First-principles data

Crystal; Symmetry; Functional; Remark; Total magnetic moment per atom [μ_B/atom]
AcPtBi; F-43m; r2SCAN+rVV10; -; 0.00
AgPdMoCl6; C2/m; r2SCAN+U+rVV10; -; 0.00
Ta2Os5CuB2; P4/mbm; DFT-PBE; -; 0.00
ReTcCoP; I-4; DFT-r2SCAN; the magnetic order is undecided; 0.00
Rb2NiPdF6; Fm-3m; DFT-PBE; -; 0.00
Li2BeCl4; I-4; r2SCANh; -; 0.00
YNi2Ga3; P6/mmm; DFT-r2SCAN; -; 0.00
La2YZr2Si4; P21/c; DFT-r2SCAN; -; 0.18
WNiP; P-62m; DFT-r2SCAN; -; 0.00
Y2Pd3Te3; Cc; r2SCAN+rVV10; -; 0.00
TaPt3; Pm-3m; DFT-PBE; -; 0.00
La3MgO; Pm-3m; DFT-r2SCAN; -; 0.00
Co3BeP2; P212121; DFT-r2SCAN; -; 0.00
LiZnVO4; Imma; DFT-r2SCAN; -; 0.00
BeSiO3; Ibca; DFT-HSE06; -; 0.00
Mn3Co2Si3; Pn-3m; DFT-PBE; -; 0.38